Calculated properties

| Crystal | System | Theory | Remark | ¹¹⁵In NQCC (C_Q) [MHz] | Asymmetry parameter η of the electric field gradient tensor |
|---|---|---|---|---|---|
| amorphous InGaZnO4 with a low mass density of 4.75 g cm⁻³ | In atom (bonded to 4 O and 1 H; to 5 O without the defect; 2.12 Å from the defect) at interstitial H (charge -1; as H on metal; nearest metals Zn at 1.6 Å, In at 2.1 Å, Zn at 2.1 Å, Ga at 3.0 Å and In at 3.2 Å) | r2SCAN | such values missed their lab check, which had only other elements; a learned potential made the glass; usually not the lowest form at this charge | -160 | 0.85 |